Sn$_2$GeS$_2$Se$_4$ in P3m1 by rVV10 -> VRH shear modulus G 14.90 GPa, modulus of elasticity (Hill average) 39.19 GPa, elastic tensor component C$_{11}$ 91.65 GPa, elastic tensor component C$_{12}$ 34.27 GPa, elastic tensor component C$_{13}$ 22.96 GPa, elastic tensor component C$_{33}$ 30.16 GPa
NbRhBa$_2$O$_6$ in Fm$\bar{3}$m by PET-OMAD-S (machine-learned potential) -> VRH shear modulus G 92.46 GPa, modulus of elasticity (Hill average) 235.2 GPa, elastic tensor component C$_{11}$ 322.3 GPa, elastic tensor component C$_{12}$ 96.94 GPa, elastic tensor component C$_{44}$ 80.98 GPa, Voigt-Reuss-Hill Poisson ratio ν$_{VRH}$ 0.272
W$_2$AgLaO$_8$ in I$\bar{4}$ by PET-OMAD-S (machine-learned potential) -> VRH shear modulus G 16.99 GPa, modulus of elasticity (Hill average) 47.64 GPa, elastic tensor component C$_{11}$ 107.2 GPa, elastic tensor component C$_{12}$ 64.67 GPa, elastic tensor component C$_{13}$ 68.46 GPa, elastic tensor component C$_{33}$ 112.7 GPa
Zn$_3$Mg$_4$O$_7$ in I4/mmm by PET-OMat-S (machine-learned potential) -> VRH shear modulus G 86.58 GPa, modulus of elasticity (Hill average) 219.3 GPa, elastic tensor component C$_{11}$ 291.8 GPa, elastic tensor component C$_{12}$ 64.32 GPa, elastic tensor component C$_{13}$ 115.9 GPa, elastic tensor component C$_{33}$ 234.1 GPa
Pd$_5$Ta in C2/m by MACE-MPA-0 (machine-learned potential) -> VRH shear modulus G 74.34 GPa, modulus of elasticity (Hill average) 198.2 GPa, Voigt-Reuss-Hill Poisson ratio ν$_{VRH}$ 0.333, longitudinal wave speed c$_L$ in a polycrystal 4.840 km s⁻¹, polycrystalline transverse sound velocity 2.420 km s⁻¹, elastic-constant Debye temperature T$_D$ 323.9 K
w-BAs by r2SCAN -> VRH shear modulus G 138.7 GPa, modulus of elasticity (Hill average) 314.1 GPa, elastic tensor component C$_{11}$ 345.9 GPa, elastic tensor component C$_{12}$ 55.07 GPa, elastic tensor component C$_{13}$ 22.69 GPa, elastic tensor component C$_{33}$ 388.7 GPa; vs expt.: BAs (cubic, F-43m): Young's modulus 388 GPa (single crystal); BAs (zincblende, F-43m): shear modulus 128 GPa (single crystal, averaged)
AlZn$_2$AgS$_2$O$_2$ in Fmm2 by PBEsol -> VRH shear modulus G 24.67 GPa, modulus of elasticity (Hill average) 68.01 GPa, Γ-point frequency of the computational cell's topmost phonon branch 696.7 1/cm, energy relative to the composition-weighted average of AgZn$_2$AlS$_4$ and AgZn$_2$AlO$_4$ in their I$\bar{4}$2m forms 57.98 meV/atom, Voigt-Reuss-Hill Poisson ratio ν$_{VRH}$ 0.378, longitudinal wave speed c$_L$ in a polycrystal 5.120 km s⁻¹
MgNi2In in P4/mmm by PET-OMat-S (machine-learned potential) -> VRH shear modulus G 37.00 GPa, modulus of elasticity (Hill average) 99.56 GPa, elastic tensor component C$_{11}$ 171.3 GPa, elastic tensor component C$_{12}$ 46.34 GPa, elastic tensor component C$_{13}$ 102.1 GPa, elastic tensor component C$_{33}$ 122.5 GPa
ZnSc4As4S in R3m by PET-OMat-S (machine-learned potential) -> VRH shear modulus G 5.64 GPa, modulus of elasticity (Hill average) 16.34 GPa, elastic tensor component C$_{11}$ 59.78 GPa, elastic tensor component C$_{12}$ 44.59 GPa, elastic tensor component C$_{13}$ 46.72 GPa, elastic tensor component C$_{33}$ 85.39 GPa
Sc2AlGa in Fm-3m by PET-OMat-S (machine-learned potential) -> VRH shear modulus G 32.79 GPa, modulus of elasticity (Hill average) 86.02 GPa, elastic tensor component C$_{11}$ 85.38 GPa, elastic tensor component C$_{12}$ 71.52 GPa, elastic tensor component C$_{44}$ 79.16 GPa, Voigt-Reuss-Hill Poisson ratio ν$_{VRH}$ 0.312
Al$_5$N$_2$As$_2$Sb in R3m by PET-OMAD-S (machine-learned potential) -> VRH shear modulus G 21.59 GPa, modulus of elasticity (Hill average) 59.59 GPa, elastic tensor component C$_{11}$ 95.97 GPa, elastic tensor component C$_{12}$ 68.62 GPa, elastic tensor component C$_{13}$ 65.26 GPa, elastic tensor component C$_{33}$ 183.1 GPa
ordered RuAl$_{1.75}$In$_{1.25}$ in Cm by PET-OMAD-S (machine-learned potential) -> VRH shear modulus G 59.38 GPa, modulus of elasticity (Hill average) 149.4 GPa, Γ-point frequency of the computational cell's topmost phonon branch 382.1 1/cm, energy relative to the composition-weighted average of RuIn$_3$ and RuAl$_3$ in their P42/mnm forms 40.36 meV/atom, Voigt-Reuss-Hill Poisson ratio ν$_{VRH}$ 0.258, longitudinal wave speed c$_L$ in a polycrystal 5.329 km s⁻¹